First-principles data

HSE06 gives Cl_O in CaPt3O6 (space group Cmmm) (8p position with fractional coordinates 0.21, 0.37, 0) (remark: further charges may be stable) an ε(+/0) − E_v of 0.58 eV and an E_c − ε(+/0) of 0.52 eV.
r²SCAN gives CsEu2F7 (space group C2/m) a Eu local moment of 5.88 μB.
r²SCAN with spin–orbit coupling predicts that ScFeCoB2 (space group I-4m2) has an anisotropy constant K of 0.83 MJ/m³, a magnetocrystalline anisotropy energy of 0.13 meV per magnetic atom, a magnetocrystalline anisotropy field μ₀H_A of 3.5 T, a magnetic hardness parameter κ of 1.69 and a theoretical maximum energy product of 72 kJ/m³.
r²SCAN+U predicts that BaEu2CoO5 (space group Immm) has a spectral width of the hyperbolic regime of 0.05 eV and an average interband contribution to Im(ε) in the 800–2500 nm range of 2.6.